- KTlPtF6 [P-31c]: HSE06 computed band gap 4.16 eV